{"formula": "AuLiMg2", "sg": "R-3m", "case": "4/4 superlattice", "xc": "PBEsol", "cell volume per atom [A^3/atom]": 18}